Crystal; Space group; Case; Theory; Remark; Result; experimental value
LT-TiPtGe; -; -; PBEsol; -; "shear modulus (Hill average) 64.63 GPa; Young's modulus (Hill average) 171.9 GPa; elastic constant C11 224.8 GPa; elastic constant C12 140.3 GPa; elastic constant C44 85.95 GPa"; -
In₇P₄As₃; #8; -; GFN1-xTB (tight binding); -; volume 27 Å³ per atom; -
K₄ZnBiAs; #160; -0.5% (10-10) biaxial strain; PBE; -; "lattice constant c 28.27 Å; density 2.890 g/cm³; mean distance to the nearest neighbour 3.042 Å; shortest distance from As to its first shell of neighbours 2.312 Å; longest distance from As to its first shell of neighbours 2.312 Å; strain normal to the (10-10) plane 0.284 %"; -
hcp Co; P63/mmc; -; WC; -; "density of states within about 0.2 eV of the Fermi level 0.852 states/eV per atom; spin polarisation near the Fermi level -60.66 %; largest spin moment on one atom 1.628 μB"; ordered moment 1.72 μB (for Co, 0 K, neutron diffraction)
Co₃NiSi₄; #146; -; PBEsol; -; "lattice constant a 6.215 Å; lattice constant c 7.649 Å; density 6.771 g/cm³; mean distance to the nearest neighbour 2.306 Å; shortest distance from Ni to its first shell of neighbours 2.329 Å; longest distance from Ni to its first shell of neighbours 2.709 Å"; -
InGaS₂; -; atomically thin sheet, constrained to the InGaSe₂ lattice; PBE+D3(BJ); -; lowest optical phonon at the zone centre (negative if imaginary) 52.87 cm⁻¹; -
CdZnSn₄O₁₀; #38; -1% (010) biaxial strain; LDA; -; "energy relative to the unstrained cell 2.082 meV/atom; mean in-plane stress, positive in tension -2.540 GPa"; -
DyPtBi; F-43m; -0.5% biaxial strain in the (001) plane; r²SCAN; doubtful: the cells may be in different spin or electronic states, so their differences needn't come from the stated change; magnetic moment 1.6 μB per atom; -